{"formula": "InSiTe3", "sg": "R-3", "case": "light: sun, lifetime: 1, gap: HSE06, bands: semilocal", "xc": "a photovoltaic cell's simulation (drift-diffusion, with HSE06's gap and AMSET on r2SCAN's bands)", "cell efficiency in sunlight [%]": 10.2, "open-circuit voltage in sunlight [V]": 0.49, "short-circuit current per watt in sunlight [mA/W]": 294, "fill factor in sunlight [%]": 71}